First-principles data

Formula & Space group & System & Theory & Remark & Result \\
\hline
AgCu5P & P4/mmm & - & HSE12s & - & DOS near EF (about ±0.4 eV) 0.178 states/eV per atom \\
RbKZn2P2(11-20) surface & #164 & film 8.1 angstroms in thickness & HSE12 & - & EA 1.88 eV \\
TaCr3Al2C2 & #156 & point defect Vac_C^× (next to 3 Cr and 3 Ta), supercell of 32 atoms & TM & - & DOS near EF (about ±0.4 eV) 0.674 states/eV per atom \\
Ga3B2As5 & #44 & point defect Vac_As^× (next to 1 B), supercell of 50 atoms & PBEsol & doubtful: it relaxed to a cell whose proportions differ from the given one's by over 8% & total magnetization of the cell 0.143 μB; maximum site-projected spin moment 0.025 μB \\